{"formula": "beta-Si3N4", "sg": "#176", "case": "point defect Ge(Si), in its lowest form at each charge", "xc": "HSE06", "remark": "not checked against measurements", "ε(0/-2) − E_VBM at ΔV/V = -1.5% (hydrostatic) [eV]": 4.761, "ε(0/-2) − E_VBM at ΔV/V = +1.5% (hydrostatic) [eV]": 4.703, "defect level E(0/-2) − Ev, (001) biaxial strain of -2% [eV]": 4.843, "defect level E(0/-2) − Ev, (001) biaxial strain of +2% [eV]": 4.560, "Fermi level above EV at which the stable charge state changes between 0 and -2, for the lowest-energy defect orientation at -1% strain under uniaxial stress along [100] [eV]": 4.708, "Fermi level above EV at which the stable charge state changes between 0 and -2, for the lowest-energy defect orientation at +1% strain under uniaxial stress along [100] [eV]": 4.672}